LAK on r2SCAN geometries predicts that an O atom (bonded to 1 In and 2 Ga; 3.02 Å from the defect) (the higher in coupling of 2 such) at interstitial H (charge +1; as a hydroxyl; nearest metals Ga at 2.5 Å, Ga at 2.6 Å, In at 2.6 Å, Ga at 2.9 Å and Zn at 3.1 Å) in amorphous form of InGaZnO4 (remark: such values missed their lab check; a learned potential made the glass) has a ¹⁷O QCC (C_Q) of 4.35 MHz.